Computed values

- Ba3Ti2PbO9 (P-3m1), neutral O vacancy (next to 2 Ti), 30-atom cell, from the pure elements: DFT-PBEsol formation enthalpy 1.76 eV
- Mg3Ru (I4/mmm, no. 139), neutral V(Ru) center, 32-atom supercell: r²SCAN+SOC electronic DOS in a window of about ±0.4 eV centered on the Fermi energy 0.507 states/eV per atom
- K2MnI5Cl (I4mm, no. 107): DFT-PBEsol mean atomic volume 35.1 Å3/atom
- Zn2ZrF8(100) (C2/m, no. 12), t_film = 9.4 Å: vdW-DF3-opt2 calculated bandgap energy 4.72 eV